Simulation summary

We ran r2SCAN+rVV10 on a bilayer of WSiGeN4 (N-Si-N-W-N-Ge-N from the bottom) on MoSi2N4 with its upper layer shifted 7/12 of the cell's long diagonal from AbBcBbA AbBcBbA stacking (sites lettered from the bottom, anions in capitals, strained to a common lattice, AbBcBbA BcCaCcB is at 1/3) (remark: not checked against measurements) and found that its energy relative to AbBcBbA BcCaCcB stacking is 7.37 meV per unit cell, its interlayer spacing between the facing atomic planes is 3.040 Å and its electrostatic potential step (vacuum above minus below) is -650.5 mV. We ran r2SCAN+rVV10//rev-vdW-DF2 on IrCl(CO)3 adsorbed on Si-terminated IrSi(011) (axes b < a < c) precovered with 3.8 N(CH3)2 per nm² (periodic surface cell of 1.57 square nanometres) (remark: the same calculation in rev-vdW-DF2 missed its lab check on clean surfaces; it may split as it lands; an adsorbed state may be short-lived; it binds differently on the clean surface) and found that its change in adsorption energy from the clean surface (positive if weaker) is 0.56 eV.